{"compound": "Al2O3-covered, arsenic-terminated In0.5Ga0.5As(001)", "system": "Al atom (bonded to 1 F at 1.77 Å, 4 O at 1.94 to 2.29 Å and 1 As at 2.58 Å; bonded to the added F; 1.3 Å into the amorphous Al2O3 from the interface) at an As dangling bond (backed by one Al, one Ga and one In) with added F (charge -2; 0.1 Å into the In0.5Ga0.5As from the interface) in a stack", "method": "PBEsol ΔSCF on HSE06 geometries", "remark": "atoms' shifts narrowly missed their lab check; one small model of the interface; the alloy is an ordered stand-in; the passivant doesn't stay bonded at the defect; the defect has rebonded away from its first site; the frozen core made Al's shifts 12% off in test molecules", "Al 2p binding energy shift with respect to the same atom without the defect [eV]": -0.60, "contribution of initial-state effects to the aluminum 2p XPS shift compared with the same atom without the defect [eV]": -0.66, "Al 2p chemical shift due to final-state effects, relative to the same atom in the defect-free system [eV]": 0.06}
{"compound": "Al2O3 on Al0.25Ga0.75N(0001)", "system": "Al atom (bonded to 4 O at 1.74 to 1.85 Å; 3.3 Å from the defect's centre; 4.8 Å into the amorphous Al2O3 from the interface at the Ga face (0001) of Al0.25Ga0.75N) at interstitial H (charge +1; 4.9 Å into the amorphous Al2O3 from the interface at the N face (000-1) of Al0.25Ga0.75N) in a stack", "method": "HSE06 ΔSCF", "remark": "atoms' shifts narrowly missed their lab check; one small model of the interface; the glass has partly ordered; the frozen core made Al's shifts 12% off in test molecules", "Al 2p binding energy shift with respect to the same atom without the defect [eV]": 0.39}
{"compound": "alpha-Al2O3", "system": "La-Si pair (La_{Al}–Si_{Al}), charge -1, atom: Al with 6 O at 2.00 to 2.04 Å and 1 Si at 2.30 Å, 2.3 Å from the defect", "method": "HSE06 ΔSCF on r2SCAN geometries", "remark": "such values missed their lab check, which had only other elements", "Al 2p binding energy shift with respect to the pristine bulk [eV]": -0.88}
{"compound": "amorphous Al2O3 on amorphous In3GaZn2O8", "system": "Al atom (bonded to 1 H at 1.67 Å and 3 O at 1.73 to 1.77 Å; bonded to the added H; 0.4 Å into the amorphous Al2O3 from the interface) at an O vacancy with added H (charge +1; 0.8 Å into the amorphous In3GaZn2O8 from the interface) in a stack", "method": "HSE06 ΔSCF", "remark": "atoms' shifts narrowly missed their lab check; one small model of the interface; the frozen core made Al's shifts 12% off in test molecules", "Al 2p binding energy shift with respect to the same atom without the defect [eV]": 0.54}
{"compound": "amorphous Al2O3 on amorphous SiO2", "system": "Al atom (bonded to 1 H at 1.63 Å and 3 O at 1.71 to 1.74 Å; bonded to the added H; 2.3 Å into the amorphous Al2O3 from the interface) at an O vacancy with added 2 H (charge 0; 2.2 Å into the amorphous Al2O3 from the interface) in a stack", "method": "PBEsol ΔSCF on HSE06 geometries", "remark": "atoms' shifts narrowly missed their lab check; one small model of the interface; the frozen core made Al's shifts 12% off in test molecules", "Al 2p binding energy shift with respect to the same atom without the defect [eV]": 0.10, "contribution of initial-state effects to the aluminum 2p XPS shift compared with the same atom without the defect [eV]": 0.31, "Al 2p chemical shift due to final-state effects, relative to the same atom in the defect-free system [eV]": -0.21}
{"compound": "Ti3AlC(001)–amorphous HfO2–Ti3AlC(001) junction", "system": "Al atom (bonded to 1 N at 2.07 Å and 5 Ti at 2.65 to 3.00 Å; bonded to the added N; in the electrode's outer plane) at interstitial N (0.3 Å outside the electrode's outer plane) in a stack", "method": "PBEsol ΔSCF on r2SCAN geometries", "remark": "atoms' shifts narrowly missed their lab check; one small model of the interface; the stack's own moments are left out; the frozen core made Al's shifts 12% off in test molecules", "Al 2p BE shift vs. the mean BE inside the defect-free electrode [eV]": 0.09, "initial-state contribution to the Al 2p core-level shift relative to the mean line position inside the electrode without the defect [eV]": 0.12, "screening contribution to the Al 2p binding-energy shift, referenced to the average inside the electrode of the defect-free stack [eV]": -0.03}
{"compound": "wurtzite AlN", "space_group": "P63mc, #186", "system": "Ca-S pair (Ca_{Al}–S_{N}), charge 0, atom: Al with 3 N at 1.85 to 1.87 Å and 1 S at 2.18 Å, 2.2 Å from the defect", "method": "r2SCAN ΔSCF", "remark": "such values missed their lab check, which had only other elements", "Al 2p binding energy shift with respect to the pristine bulk [eV]": 0.27, "initial-state Al 2p binding-energy shift with respect to the pristine crystal [eV]": 0.36, "ΔEB(Al 2p) due to final-state effects (vs. the pristine host) [eV]": -0.09}
{"compound": "amorphous HfO2 on an amorphous Al2O3 substrate", "system": "Al atom (bonded to 3 O at 1.78 to 1.80 Å and 1 Al at 2.70 Å; 1.5 Å from the defect's centre; 5.6 Å into the amorphous Al2O3 from the interface) at an O vacancy (charge 0; 4.2 Å into the amorphous Al2O3 from the interface) in a stack", "method": "HSE06 ΔSCF", "remark": "atoms' shifts narrowly missed their lab check; one small model of the interface; the frozen core made Al's shifts 12% off in test molecules", "ΔEB(Al 2p) referenced to the average line position inside the a-Al2O3 layer without the defect [eV]": -1.10}
{"compound": "monoclinic ZrO2", "space_group": "P21/c", "system": "Al on Zr's site next to Ca on Zr's site, charge -3, atom: Al with 6 O at 1.83 to 2.12 Å, part of the defect", "method": "HSE06 ΔSCF on r2SCAN geometries", "remark": "such values missed their lab check, which had only other elements", "Al 2p core-level shift with respect to Al_Zr in the -1 charge state [eV]": -0.61}
{"compound": "4H-SiC(0001)/Al2O3 interface structure", "system": "Al atom (bonded to 2 O at 1.77 to 1.94 Å, 1 C at 1.98 Å and 1 Al at 2.62 Å; 1.5 Å from the defect's centre; 1.2 Å into the amorphous Al2O3 from the interface at the C face (000-1) of 4H-SiC) at an O vacancy (charge 0; 1.8 Å into the amorphous Al2O3 from the interface at the C face (000-1) of 4H-SiC) in a stack", "method": "PBEsol ΔSCF on HSE06 geometries", "remark": "atoms' shifts narrowly missed their lab check; one small model of the interface; the frozen core made Al's shifts 12% off in test molecules", "ΔEB(Al 2p) referenced to the average line position inside the a-Al2O3 layer without the defect [eV]": -1.24, "Al 2p initial-state shift with respect to the average binding energy in the interior of the amorphous Al2O3 without the defect [eV]": -0.35, "final-state term in ΔEB(Al 2p), taking the interior mean of the defect-free amorphous Al2O3 as zero [eV]": -0.89}
{"compound": "zinc-blende AlAs", "space_group": "F-43m", "system": "Al on As's site, charge +4, atom: Al with 3 As at 2.63 Å and 6 Al at 2.85 to 3.24 Å, part of the defect", "method": "PBEsol ΔSCF on r2SCAN geometries", "remark": "such values missed their lab check, which had only other elements; one k-point can split like atoms by about 0.3 eV; less sure, as charge may have moved towards the hole", "Al 2p binding energy shift with respect to the pristine bulk [eV]": 1.80}
{"compound": "Al2O3/Si(001) stack", "system": "Al atom (bonded to 5 O at 1.79 to 2.05 Å; 2.1 Å from the defect's centre; 2.0 Å into the amorphous Al2O3 from the interface) at an O vacancy (charge +2; 2.8 Å into the amorphous Al2O3 from the interface) in a stack", "method": "r2SCAN ΔSCF on HSE06 geometries", "remark": "atoms' shifts narrowly missed their lab check; one small model of the interface; includes a wider rearrangement of the stack; a final state kept from drawing electrons into an empty level; the frozen core made Al's shifts 12% off in test molecules", "ΔEB(Al 2p) referenced to the average line position inside the a-Al2O3 layer without the defect [eV]": 1.00}